Q: What does PET-MAD, harmonic, on a structure that the potential relaxed and DFT didn't give for monoclinic Ir₄Ge₃ [No. 11]?
A: The minimum optical mode frequency at Γ from a machine-learning force field (MLFF, imaginary modes negative) is 13 cm-1, the ω_max(Γ) (MLIP, no LO-TO splitting) is 286 cm-1, the lowest vibrational wavenumber among modes that double the unit cell (machine-learned force field, negative when imaginary) is 7 cm-1, the largest imaginary phonon frequency from a machine-learning potential (given as negative, 0 if none) is 0 cm-1, the maximum phonon frequency (machine-learning potential) is 286 cm-1 and the average phonon frequency from a machine-learning interatomic potential is 147 cm-1.

Task: estimate the DFT-r2SCAN result for rhombohedral Zn₃O₂ [No. 166].
Answer: net magnetization 0.00 μ_B/atom

Task: estimate the r²SCAN+rVV10 result for triclinic La₄NiSb₅ [No. 1].
Answer: D_calc 6.13 g cm⁻³, energy relative to the most stable decomposition products 300 meV/atom, cohesive energy (E_coh) 4.55 eV atom⁻¹ and DOS at E_F 0.16 per eV per atom

Q: What does r²SCAN+rVV10 give for Hg7BeSe8 [P-42m]?
A: The net magnetization is 0.00 μ_B/atom.